Simulation summary

| compound | symmetry | system | theory | remark | result |
|---|---|---|---|---|---|
| Ga-substituted wurtzite Al0.83Sc0.17N (16.7% cation-site substitution) | - | relaxed lattice parameters and positions (zero stress), one Al32Sc8Ga8N48 SQS, no configurational averaging | HSE06 on r²SCAN+rVV10 geometries | this method missed its lab check | computed E_g (counting any defect levels) 4.92 eV |
| amorphous multicomponent oxide with In, Ga and Zn cations in a mole ratio of 4:1:1 | - | Zn atom (neighbours O at 1.98, 1.99 and 2.01 Å; H at 1.61 Å; nearest metal In at 2.77 Å; 1.61 Å from the defect) at interstitial H (charge -1; as H on metal; nearest metals Zn at 1.6 Å, In at 1.8 Å, In at 3.0 Å, Ga at 3.2 Å and In at 3.2 Å) | LAK ΔSCF on r²SCAN geometries | not checked against measurements; a learned potential made the glass; usually not the lowest form at this charge; without the cell's charged background, about 0.2 eV higher per unit of positive charge | Zn 2p binding energy relative to the average for zinc in the defect-free film -0.15 eV |
| P-doped silica glass (PSG, atomic P/Si = 1/8, Si32P4O74 supercell) | - | reaction P=O + NH3 → P(NH2)-OH of one molecule with one P=O bond, at one 1.45 Å bond picked as typical, with the attacked P bonded to 4 O, and the double bond's O to 1 P, with the molecule beside it, before it reacts | r²SCAN+rVV10 | the glass is a bond-switching model | partial charge of the attacked phosphorus from Bader analysis 3.77 e; Bader net atomic charge q(O) of the double-bond oxygen -1.47 e; Bader charge q of the N from the incoming molecule -1.18 e; Bader charge on the transferred H atom 0.39 e |
| Cl substituting for Si at the coincidence interface of C54 TiSi2(001) with Ti-terminated TiN(111) | - | substituting for Si 3.3 Å from the interface plane, one solute atom per 1.38 nm², matched at 7:19 surface cells, rotated by 4.2°, TiN strained by -3.1% and -3.6%, with a the shortest axis and c the longest | r2SCAN meta-GGA | not checked against measurements; an idealized interface, with no sites tried inside the TiN; may not be fully relaxed; the host has moments that may be an artifact; the interface was relaxed in a higher electronic state | segregation energy relative to a substitutional site in bulk TiSi2 (negative = favorable segregation) -0.90 eV |
| HN(CH3)2 adspecies on the Si termination of NiSi2(111) | - | - | rev-vdW-DF2 | this method missed its lab check | energy of adsorption (negative = exothermic) -1.17 eV; ΔE_f (vs. CH4(g), NH3(g), H2(g)) 0.72 eV |
| transition state of the gas-phase oxidative addition CoCp(CO) + NH3 → CoH(NH2)Cp(CO) | - | on the triplet potential energy surface | ωB97X-D3(BJ) | - | distance between the N and H atoms of the bond being broken 1.76 Å; Mayer bond order for the N-H bond being cleaved 0.24; interatomic distance R(Co-N) of the incipient bond 1.86 Å; Mayer bond order of the forming Co-N bond 0.90; interatomic distance R(Co-H) of the incipient bond 1.47 Å; Mayer bond order of the forming Co-H bond 0.67 |
| gaseous MnI(CO) | - | name: carbonyliodomanganese | binary-encounter-Bethe (BEB) theory on Hartree-Fock orbitals with an ωB97M-V threshold | not checked against measurements; Hartree-Fock's electronic state may differ from DFT's | total electron-impact ionization cross section at 8 eV 0.0443 Å²; total electron-impact ionization cross section at 10 eV 0.258 Å²; total electron-impact ionization cross section at 12 eV 1.22 Å²; total electron-impact ionization cross section at 15 eV 2.90 Å²; total electron-impact ionization cross section at 20 eV 5.29 Å²; total electron-impact ionization cross section at 30 eV 8.42 Å² |
| W(110) (clean surface) | - | reaction Mo(MeCp)(CO)2(NO) → Mo(MeCp)(CO)(NO)* + CO* (Mo(MeCp)(CO)2(NO) = dicarbonyl(methylcyclopentadienyl)(nitrosyl)molybdenum) at a full inhibitor layer of butanethiol (bound by BuSH → C4H9* + S* + ½ H2; 2.7 per nm²), 1.48 nm² supercell, gas pressure 10 Pa | transition-state theory on optB88-vdW//r²SCAN+rVV10 | not checked against measurements; from a constrained structure, not a true saddle; the inhibitors move aside, over an unknown barrier; the top may be a constrained point on the way into the layer; with estimated vibrations | log10 of the rate constant from the adsorbed state in s⁻¹ at 250 °C -0.7 |
| hydroxyl-terminated α-Al2O3(0001) at a bridging OH coverage of 15.3 nm⁻² | - | surface Al atom (bonded to 5 O; 1.3 Å below the adsorbate-free surface's top heavy atom) beside the adsorbed product of the step OH* + MeSO3H → O3SMe* + H2O, coverage = 0.73/nm2 | r²SCAN+rVV10 | the product may have lower forms | smallest bond length d(Al–O) 1.81 Å; distance from Al to its farthest bonded O neighbor 1.89 Å |
| dissociative electron ionisation of isolated GaH(OH) (products: GaH, OH⁺, 2 e⁻) | - | - | ωB97M-V//ωB97X-D3(BJ) | not checked against measurements | 0 K thermochemical limit for the reaction 15.82 eV |
| gaseous NiF3⁺ | - | quintet, cation of: nickel trifluoride | ωB97X-D3(BJ) | a ground state's spin is unsure | zero-point vibrational energy (ZPVE) 0.137 eV |
| elementary step cyclo[C(CH2CH3)(SiI3)CHCHCHCH]* ⟶ cyclo[C(CH2CH3)(SiI2)CHCHCHCH]* + I* on the Ru/Si-terminated (110) facet of RuSi in the CsCl structure | - | - | RPBE//rev-vdW-DF2 | the reactant is unbound in this method, so this means little | forward barrier E_a,fwd, referenced to the adsorbed reactant 0.49 eV |
| reaction Mo(PhMe)* → Mo* + PhMe* on Mo(110) | - | - | rev-vdW-DF2 | this method puts whole depositions too far uphill | reaction energy with each species adsorbed separately -0.02 eV |
| gaseous TiMeCl | - | name: chloro(methyl)titanium | r²SCAN-D4//ωB97X-D3(BJ) | not checked against measurements | ionisation energy (vertical) 7.53 eV; adiabatic ionization energy (AIE) 7.26 eV; vertical electron affinity (VEA) 0.73 eV |
| two-atom system of uncharged Sn and Cs in free space | - | lowest state found, referenced to the free atoms | scalar-relativistic CCSD(T) | not checked against measurements | interatomic potential at 2.8 Å -0.389 eV; interatomic potential at 3 Å -1.000 eV |
| ScAuAl | P-62c | r2SCAN-relaxed structure | r²SCAN + Boltzmann transport with a constant mean free path | this method missed its lab check; so anisotropic that a polycrystal's value can lie far from the mean | normal Hall coefficient at 295 K (low field along a, negative for n-type conduction) 4.45 ×10⁻¹⁰ m³/C; weak-field ordinary Hall constant at 295 K for a c-axis field (positive if hole-like) 26.8 ×10⁻¹⁰ m³/C; directionally averaged low-field Hall coefficient R_0 at T = 295 K 11.9 ×10⁻¹⁰ m³/C |
| P21/c-phase HfO2 with 6.25% of cation sites Y, 3.12% of cation sites Si and 1.56% of O sites vacant to compensate charge | - | relaxed lattice parameters and positions (zero stress), one Hf29Y2SiO63 SQS, no configurational averaging | HSE06 hybrid DFT | - | ε_r^S (static, mean) 16.9; minimum principal value of the static relative permittivity tensor at fixed strain 14.6; intermediate principal static dielectric constant (strain-clamped) 16.9; maximum principal static dielectric constant, strain-clamped 19.2 |
| bare Ru(0001) | - | inhibitor layer of butyl(dimethylamino)dimethylsilane (bound by SiMe2(nBu)(NMe2) → SiC8H20N* + ½ H2), 1.57 nm² cell | rev-vdW-DF2//r²SCAN+rVV10 | r2SCAN+rVV10 missed its lab check on layers' densities and losses | reaction energy per molecule for raising the grafting density from 0 to 0.6 nm⁻² -1.59 eV; reaction energy per molecule for raising the grafting density from 0.6 to 1.3 nm⁻² -1.20 eV; reaction energy per molecule for raising the grafting density from 1.3 to 1.9 nm⁻² -0.89 eV; reaction energy per molecule for raising the grafting density from 1.9 to 2.5 nm⁻² 0.28 eV |
| indium zinc oxide (amorphous, 1 In per 5 Zn) | - | Zn atom (bonded to 4 O; 2.90 Å from the defect) at interstitial H (charge -1; as H on metal; nearest metals Zn at 1.6 Å, Zn at 1.9 Å, Zn at 2.4 Å, Zn at 2.4 Å and Zn at 2.9 Å) | r2SCAN meta-GGA | not checked against measurements; a learned potential made the glass; usually not the lowest form at this charge; without the cell's charged background, about 0.2 eV higher per unit of positive charge; with the core hole its sign may differ | initial-state contribution to the Zn 1s binding energy shift from the average over Zn atoms in the defect-free film 0.35 eV; initial-state contribution to the Zn 1s binding energy shift, referenced to the same atom with no defect present -0.06 eV |
| low quartz (silica) | - | Al incorporated on the Si sublattice neighboring a H interstitial, charge -1, spin 1/2, about C1 symmetry, nucleus: O with 1 Si at 1.57 Å and 1 Al at 1.73 Å, 2.42 Å from the atom with the most spin | DD-PBE0 on HSE06 geometries | this charge is never the stable one | ¹⁷O A_iso -12.0 MHz; axial component of the ¹⁷O hyperfine tensor, (A∥ − A_iso)/2 -5.41 MHz; nuclear quadrupole coupling constant of ¹⁷O -3.77 MHz; N↑ − N↓ in the atom's Voronoi cell 0.027 electrons |
| the reaction SiH3SiHSiH3* → SiH3SiH* + SiH3* on Mo/Si-terminated tetragonal MoSi2(110) | - | - | harmonic transition-state theory on r²SCAN+rVV10//rev-vdW-DF2 | the same calculation in rev-vdW-DF2 missed its lab check on barriers; an adsorbate has partly split | decadic logarithm of the forward rate coefficient in s⁻¹ at 200 °C 8.2; decadic logarithm of the forward rate coefficient in s⁻¹ at 300 °C 9.0; decadic logarithm of the forward rate coefficient in s⁻¹ at 400 °C 9.6 |
| 4H-silicon carbide | - | Cl incorporated on the C sublattice neighboring a H interstitial, 4H polytype, charge -1, spin 1/2, on the hexagonal site of C, about C1 symmetry, nucleus: Cl with 3 Si at 2.15 to 2.47 Å, part of the defect, 2.47 Å from the atom with the most spin | DD-PBE0 on HSE06 geometries | - | quadrupolar coupling constant C_Q of chlorine-35 -18.8 MHz; N↑ − N↓ in the atom's Voronoi cell 0.020 electrons |
| the aqueous cleavage of the Si-O bond of Si(OH)3-OSi(OSiH3)3 (a cluster model of SiO2) by HF | - | 3 further explicit waters, etchant at 1 mol/L, associative path | ωB97M-V/C-PCM//B3LYP-D4 | this method missed its lab check | G_rel of the reactant complex (RC) at 25 °C, with the infinitely separated reactants set to zero 25.8 kJ mol⁻¹; relative Gibbs free energy of TS1 (Si-F bond forming and 3 H transfers, 25 °C, separated reactants set to zero) 66.2 kJ mol⁻¹; Gibbs free energy at 25 °C of adduct intermediate Int1 referenced to the infinitely separated reactants 16.6 kJ mol⁻¹; ΔG(IM2) relative to isolated reactants (adduct, T = 25 °C) 36.1 kJ mol⁻¹; Gibbs energy of the third activated complex (breaking of the Si-O bond and transfer of H) minus that of the separated reactants at 25 °C 47.6 kJ mol⁻¹; Gibbs energy ΔG of the post-reactive complex relative to the reactants at infinite separation (25 °C) 16.5 kJ mol⁻¹ |
| the gas-phase dissociation TaOF → TaF + O | - | - | CCSD(T)//ωB97X-D3(BJ) | not checked against measurements; spin-contaminated | bond dissociation energy at 0 K 7.83 eV |